Calculated properties

At the G0W0 from r2SCAN, before the exciton level, monoclinic YIn3Cl6 in P21, No. 4 shows a calculated E_g (G0W0, no excitonic correction) of 4.72 eV.
At the G0W0 from r2SCAN, before the exciton level, rhombohedral Rb2Sn2O3 in R-3m, No. 166 shows a calculated E_g (G0W0, no excitonic correction) of 2.54 eV.
According to G0W0 from r2SCAN, before the exciton, two-layer pseudowollastonite (CaSiO3) in C2/c has a calculated E_g (G0W0, no excitonic correction) of 7.94 eV.
At the G0W0 from r2SCAN, before the exciton level, gamma-magnesium orthogermanate shows a calculated E_g (G0W0, no excitonic correction) of 6.57 eV.
According to G0W0 from r2SCAN, before the exciton, NaH2BCO5 in P21 has a calculated E_g (G0W0, no excitonic correction) of 9.84 eV.
According to G0W0 from r2SCAN, before the exciton, β-lithium gallate has a calculated E_g (G0W0, no excitonic correction) of 6.13 eV.
At the G0W0 from r2SCAN, before the exciton level, hexagonal MoSi2N4 in P63/mmc, No. 194 shows a calculated E_g (G0W0, no excitonic correction) of 2.33 eV.
At the G0W0 from r2SCAN, before the exciton level, trigonal NaScP2Se6 in P-31c, No. 163 shows a calculated E_g (G0W0, no excitonic correction) of 3.59 eV.
According to G0W0 from r2SCAN, before the exciton, tetragonal CaSiN2 (calcium silicon nitride) in I-42d, No. 122 has a calculated E_g (G0W0, no excitonic correction) of 6.15 eV.
At the G0W0 from r2SCAN, before the exciton level, triclinic Ba3Si4B4O17 in P1, No. 1 shows a calculated E_g (G0W0, no excitonic correction) of 8.59 eV.
At the G0W0 from r2SCAN, before the exciton level, melilite-type Ca2BeSi2O7 shows a calculated E_g (G0W0, no excitonic correction) of 8.31 eV.
According to G0W0 from r2SCAN, before the exciton, rhombohedral BaSrNCl in R-3m, No. 166 has a calculated E_g (G0W0, no excitonic correction) of 2.72 eV.